Simulation summary

formula & space group & case & functional & E$_{form}$ [eV per atom] & observed \\
\hline
defect chalcopyrite CdIn2Te4 & I-4 & - & r²SCAN+rVV10 & -0.5 & - \\
antimony oxychloride (SbOCl) & P2$_1$/c & - & r²SCAN+rVV10 & -1.3 & SbOCl (monoclinic, P21/c): formation enthalpy -374 kJ/mol \\
NiY$_2$Te$_6$ & Amm2 & - & DFT (PBEsol) & -0.8 & - \\
AgLiI$_2$ & I$\bar{4}$2d & - & r2SCAN meta-GGA & -0.8 & - \\
Rb2PtP2 & Cmcm & - & r²SCAN+rVV10 & -0.4 & - \\
zircon-type praseodymium orthovanadate & - & - & r2SCAN meta-GGA & -3.3 & - \\
CsIn2SnGe3Te2 & Amm2 & - & DFT (PBEsol) & -0.2 & - \\
SnTl$_4$S$_3$ & I4cm & - & r²SCAN+rVV10 & -0.4 & - \\
LuSeO$_3$F & P2$_1$/m & - & r2SCAN meta-GGA & -2.5 & - \\
SnSrP & P4/nmm & - & r2SCAN meta-GGA & -0.9 & - \\
ArTiH$_2$Se$_4$ & Pmn2$_1$ & - & r²SCAN+D4 & -0.5 & - \\
tantalum oxyphosphate (TaO(PO$_4$)) & Pna2$_1$ & - & r2SCAN meta-GGA & -2.8 & - \\
ZrFeSi & Pnma & no spin & r2SCAN meta-GGA & -0.6 & - \\
Bi$_5$Hg$_2$Li$_5$ & P4mm & - & r²SCAN+rVV10 & -0.3 & - \\
Sn$_2$AlCuP$_4$ & I$\bar{4}$2m & - & r²SCAN+rVV10 & -0.3 & - \\
BiBaPo$_8$ & I4mm & - & r²SCAN+rVV10 & -0.3 & - \\